First-principles data

Q: What does r2SCAN give for a Si$_{F}$ center in orthorhombic YF$_3$ (space group Pnma, No. 62) (Wyckoff position 4c, coordinated by 3 Y and 8 F at 2.63 Å on average) (remark: this charge state isn't settled)?
A: The r$_{min}$(Si–Y), charge state q = -3 is 2.60 Å, the displacement of Si from the lattice site in charge state -3 is 1.16 Å, the r$_{min}$(Si–Y), charge state q = -4 is 2.72 Å, the displacement of Si from the lattice site in charge state -4 is 1.33 Å, the r$_{min}$(Si–Y), charge state q = -5 is 2.69 Å and the displacement of Si from the lattice site in charge state -5 is 1.28 Å.